DFT results

formula  system  theory  remark  BDE(0 K) [eV]
the gas-phase dissociation SiF(OEt) → SiF + OEt  -  r2SCAN-D4//ωB97X-D3(BJ)  not checked against measurements; a structure keeps a stray imaginary mode  4.72
dissociation of NbI4 into NbI3 and I in the gas phase  -  ωB97M-V//ωB97X-D3(BJ)  not checked against measurements  2.59
the gas-phase dissociation Ge(OH)(OtBu) → Ge(OtBu) + OH  -  B2GP-PLYP-D3(BJ)//ωB97X-D3(BJ)  not checked against measurements  4.51
the gas-phase dissociation MeOCH2CH2OMe → CH3OCH2CH2O + CH3  parent molecule: 1,2-dimethoxyethane  PBE0-D3(BJ)//ωB97X-D3(BJ)  not checked against measurements  3.32
gas-phase dissociation RuCp(CO)2 → Ru(CO)2 + Cp  -  ωB97M-V//ωB97X-D3(BJ)  not checked against measurements  4.16
dissociation of CHF2CN into CHFCN and F in the gas phase  parent molecule: difluoroacetonitrile  B2GP-PLYP-D3(BJ)//ωB97X-D3(BJ)  not checked against measurements  4.50
dissociation of Ge2H6 into GeH2(GeH3) and H in the gas phase  -  ωB97M-V//ωB97X-D3(BJ)  not checked against measurements  3.46
gas-phase dissociation RhCp(N2) → Rh(N2) + Cp  -  ωB97M-V//ωB97X-D3(BJ)  not checked against measurements; a ground state's spin is unsure  2.97